Calculations on PbZn4S5 in I-4m2 with PET-OMat-S (machine-learned potential) (remark: without LO-TO splitting) yield a highest zone-center phonon frequency of 308 cm⁻¹.

With PET-OMat-S (machine-learned potential), we obtain for NaYIn2Br6 in R3 (remark: without LO-TO splitting) a highest zone-center phonon frequency of 175 cm⁻¹.

Calculations on ClMg2N in R-3m with DFT-PBEsol (remark: without LO-TO splitting) yield a highest zone-center phonon frequency of 469 cm⁻¹.

Calculations on Si2Zn4Zr3 in P-62m with DFT-HSE06 (remark: without LO-TO splitting) yield a highest zone-center phonon frequency of 331 cm⁻¹.

With SevenNet-l3i5 (machine-learned potential), we obtain for AgCu4Sn in F-43m (remark: without LO-TO splitting) a highest zone-center phonon frequency of 302 cm⁻¹.

Calculations on H2KO3PS in Cm (under biaxial strain of +3% in the (001) plane, other dimensions fixed) with DFT-PBEsol (remark: without LO-TO splitting) yield a highest zone-center phonon frequency of 2473 cm⁻¹.

With MACE-MPA-0 (machine-learned potential), we obtain for AgCo2Cu4Ti in Pmm2 (remark: without LO-TO splitting) a highest zone-center phonon frequency of 234 cm⁻¹.

Calculations on ordered Cd0.5Zn0.5S0.75Se0.25 in P3m1 with DFT-PBEsol (remark: without LO-TO splitting) yield a highest zone-center phonon frequency of 332 cm⁻¹.

With SevenNet-0 (machine-learned potential), we obtain for ordered RbZn1.5Cd2.5PAs2 in Fmm2 (remark: without LO-TO splitting) a highest zone-center phonon frequency of 211 cm⁻¹.

Calculations on Al2Co2Ni in R3m with PET-OMat-S (machine-learned potential) (remark: without LO-TO splitting) yield a highest zone-center phonon frequency of 381 cm⁻¹.

Calculations on AlCoNiCu in Pmmm with DFT-HSE06 (remark: doubtful; without LO-TO splitting) yield a highest zone-center phonon frequency of 326 cm⁻¹.

With DFT-PBEsol, we obtain for ordered Ga0.5Al0.5P0.5As0.5 in P3m1 (remark: without LO-TO splitting) a highest zone-center phonon frequency of 419 cm⁻¹.